DFT results

[rVV10] WMo3Se2Te6 [P3m1, No. 156], -1.5% strain applied along the [0001] axis: volume = 24.9 Å^3/atom
[r²SCAN+rVV10] LiAgCl2 [R-3m, No. 166]: volume = 18.7 Å^3/atom